HSE06 on r2SCAN geometries gives an O atom (bonded to 1 In, 1 Ga and 1 Zn; to 2 In, 1 Ga and 1 Zn without the defect; 2.29 Å from the defect) at an O vacancy (charge +2; the missing O was bonded to 2 In, 1 Ga and 1 Zn; nearest metals Zn at 2.0 Å, Ga at 2.5 Å, In at 2.6 Å, In at 2.7 Å and Ga at 2.8 Å) in a-In–Ga–Zn–O with cation ratio In:Ga:Zn = 2:1:2 (remark: such values missed their lab check; a learned potential made the glass) a quadrupole coupling C_Q of ¹⁷O of 4.37 MHz.
PBEsol on HSE06 geometries gives Al on Hf's site next to Ta on Hf's site in HfZrO4 (Pc) (polar orthorhombic phase, Hf and Zr in alternate (001) planes, charge +1, spin 1/2, about C1 symmetry, nucleus: O with 1 Al at 1.95 Å, 1 Zr at 2.37 Å and 1 Hf at 2.47 Å, with the most spin) an isotropic ¹⁷O hyperfine coupling a of -26.7 MHz, an axial ¹⁷O hyperfine coupling b (A∥ = a + 2b) of -90.1 MHz, a quadrupole coupling eQVzz/h of ¹⁷O of -8.88 MHz and a net spin on the atom (in its Voronoi cell) of 0.603 electrons.
r2SCAN predicts that a Zn atom (bonded to 4 O; 3.13 Å from the defect) at an O vacancy holding one H (charge +1; as H on metal; the missing O was bonded to 1 In and 2 Zn; nearest metals Zn at 1.9 Å, Zn at 2.0 Å, In at 2.3 Å, Zn at 2.8 Å and Zn at 3.1 Å) in a-In–Ga–Zn–O with cation ratio In:Ga:Zn = 5:1:6 (remark: such values missed their lab check; a learned potential made the glass; includes a lasting rearrangement of the glass) has a quadrupole coupling C_Q of ⁶⁷Zn of 28.3 MHz and a field-gradient asymmetry η of 0.19.
ωB97M-V//ωB97X-D3(BJ) predicts that the pre-reaction complex of the gas-phase protolysis HfF₄ + H₂O₂ → Hf(OOH)F₃ + HF (spin singlet) (remark: not checked against measurements) has an enthalpy at 298 K relative to the separated reactants of -72.7 kJ/mol.